Simulation summary

Vacancy-mediated As self-diffusion in Si2BAs in I-42d (path: the easiest) was studied in HSE06 on a learned potential's paths, where its migration barrier equals 2.84 eV.

Within CCSD(T) embedded in RPA+, Br hopping between interstitial positions in ordered Si0.5Ge0.5 (ordered zinc-blende, q=-1) (remark: The program warned of gap_may_close; not checked against measurements) is found to have a ΔEm for three-dimensional migration of 1.32 eV.

F hopping between interstitial positions in SnO (tetragonal, q=-1) was studied in RPA+ on HSE06's orbitals (remark: this method missed its lab check), where its hopping barrier within the (0 0 1) plane equals 0.16 eV.

Within RPA+ on r2SCAN's orbitals, H migration by the interstitial mechanism in ZnTe (zinc-blende, charge -1) (remark: this method missed its lab check) is found to have a ΔEm for three-dimensional migration of 1.01 eV.

Within RPA+ on HSE06's orbitals, Si hopping between interstitial positions in GaN (q=+4) (remark: In r2SCAN another form that isn't compact lies up to 0.1 eV below the one that the barrier counts from; this method missed its lab check) is found to have a hopping barrier within the (0 0 1) plane of 2.01 eV.

Cl hopping between interstitial positions in SnO2 (rutile, q=+1) was studied in RPA+ on r2SCAN's orbitals (remark: this method missed its lab check), where its migration energy along the [0 0 1] direction equals 0.79 eV.

H hopping between interstitial positions in Y2O3 (bixbyite, q=+1) was studied in RPA+ on r2SCAN's orbitals (remark: this method missed its lab check), where its ΔEm for three-dimensional migration equals 1.04 eV.

Vacancy-mediated Fe self-diffusion in orthorhombic Fe3B (path: the easiest) was studied in r2SCAN on a learned potential's paths, where its migration barrier equals 0.81 eV.

Within r²SCAN, He hopping between interstitial positions in TaC in Fm-3m (rock-salt) is found to have a ΔEm for 3D migration of 0.68 eV.

Within HSE06, vacancy-mediated P diffusion on the As sublattice in GaAs (q=+1) is found to have a ΔEm for 3D migration of 2.56 eV and a highest solute-jump saddle-point energy Esp of 2.56 eV.

Within RPA+ on HSE06's orbitals, Ga hopping between interstitial positions in Al2O3 (corundum, q=+1) (remark: this method missed its lab check) is found to have a ΔEm for three-dimensional migration of 1.86 eV.

Within CCSD(T) embedded in RPA+, Cl hopping between interstitial positions in SiC (3C, q=-1) (remark: At the lowest form or the saddle a carrier is only weakly bound, and spreads over much of the supercell; The program warned of gap_may_close; The region's orbitals weren't clearly set apart from the rest in both structures, so the two regions may not be alike; The program warned of embedding_orbital_count_uncertain and gap_may_close; this method missed its lab check) is found to have a ΔEm for three-dimensional migration of 1.44 eV.